At the r²SCAN+rVV10 level, Ga2SnSiSe2 (R3m) shows a Hill shear modulus of 21.24 GPa, a Young's modulus (Voigt–Reuss–Hill average) of 53.30 GPa, an elastic constant C11 of 96.06 GPa, an elastic constant C12 of 30.50 GPa, an elastic constant C13 of 14.96 GPa and an elastic constant C33 of 43.53 GPa.
At the PET-OMat-S (machine-learned potential) level, RbLiCdS2 (I-4m2) shows a Hill shear modulus of 11.08 GPa, a Young's modulus (Voigt–Reuss–Hill average) of 29.02 GPa, an elastic constant C11 of 58.37 GPa, an elastic constant C12 of 9.80 GPa, an elastic constant C13 of 12.80 GPa and an elastic constant C33 of 42.82 GPa.
At the PET-OMat-S (machine-learned potential) level, RuCo2Ag (P3m1) shows a Hill shear modulus of 69.29 GPa, a Young's modulus (Voigt–Reuss–Hill average) of 182.8 GPa, an elastic constant C11 of 303.4 GPa, an elastic constant C12 of 137.9 GPa, an elastic constant C13 of 95.09 GPa and an elastic constant C33 of 261.0 GPa.
According to PET-OMat-S (machine-learned potential), SrMg2PtGe (I4mm) has a Hill shear modulus of 22.92 GPa, a Young's modulus (Voigt–Reuss–Hill average) of 60.54 GPa, an elastic constant C11 of 89.99 GPa, an elastic constant C12 of 29.04 GPa, an elastic constant C13 of 45.02 GPa and an elastic constant C33 of 91.06 GPa.
At the MACE-MPA-0 (machine-learned potential) level, BaSr2CdTe4 (P2/m) shows a Hill shear modulus of 7.95 GPa, a Young's modulus (Voigt–Reuss–Hill average) of 22.07 GPa, a Voigt-Reuss-Hill Poisson ratio ν_VRH of 0.388, a polycrystalline P-wave velocity of 2.890 km s⁻¹, a polycrystalline transverse sound velocity of 1.237 km s⁻¹ and a Debye temperature Θ_D from the average sound velocity of 124.5 K.
At the GGA-PBEsol level, CsGaCdBr6 (P312) shows a Hill shear modulus of 5.42 GPa, a Young's modulus (Voigt–Reuss–Hill average) of 14.49 GPa, an elastic constant C11 of 27.87 GPa, an elastic constant C12 of 14.32 GPa and an elastic constant C13 of 9.67 GPa.
At the PET-OMat-S (machine-learned potential) level, AgNiZn2 (P4/mmm) shows a Hill shear modulus of 36.57 GPa, a Young's modulus (Voigt–Reuss–Hill average) of 99.19 GPa, an elastic constant C11 of 144.2 GPa, an elastic constant C12 of 93.19 GPa, an elastic constant C13 of 106.7 GPa and an elastic constant C33 of 132.1 GPa.
At the MACE-MPA-0 (machine-learned potential) level, VNb2CN2 (I4/mmm) shows a Hill shear modulus of 95.74 GPa, a Young's modulus (Voigt–Reuss–Hill average) of 259.0 GPa, an elastic constant C11 of 518.4 GPa, an elastic constant C12 of 330.5 GPa, an elastic constant C13 of 185.5 GPa and an elastic constant C33 of 333.5 GPa.
According to DFT-LDA, MgPt6Cu (Fm-3m) has a Hill shear modulus of 91.43 GPa, a Young's modulus (Voigt–Reuss–Hill average) of 244.7 GPa, an elastic constant C11 of 336.5 GPa, an elastic constant C12 of 209.8 GPa, an elastic constant C44 of 116.9 GPa and a Voigt-Reuss-Hill Poisson ratio ν_VRH of 0.338.
According to PET-OMAD-S (machine-learned potential), Li2PbSe2 (P-3m1) has a Hill shear modulus of 21.51 GPa, a Young's modulus (Voigt–Reuss–Hill average) of 54.37 GPa, an elastic constant C11 of 62.94 GPa, an elastic constant C12 of 22.23 GPa, an elastic constant C13 of 26.88 GPa and an elastic constant C33 of 68.45 GPa.
According to PET-MAD-S 1.6 (machine-learned potential), BaAsPN4 (Cc) has a Hill shear modulus of 62.54 GPa, a Young's modulus (Voigt–Reuss–Hill average) of 156.7 GPa, a Voigt-Reuss-Hill Poisson ratio ν_VRH of 0.253, a polycrystalline P-wave velocity of 6.193 km s⁻¹, a polycrystalline transverse sound velocity of 3.560 km s⁻¹ and a Debye temperature Θ_D from the average sound velocity of 484.0 K.
At the PET-MAD-S 1.6 (machine-learned potential) level, ScIn2S4 (Imma) shows a Hill shear modulus of 18.63 GPa, a Young's modulus (Voigt–Reuss–Hill average) of 50.72 GPa, a Voigt-Reuss-Hill Poisson ratio ν_VRH of 0.361, a polycrystalline P-wave velocity of 4.598 km s⁻¹, a polycrystalline transverse sound velocity of 2.143 km s⁻¹ and a Debye temperature Θ_D from the average sound velocity of 250.6 K.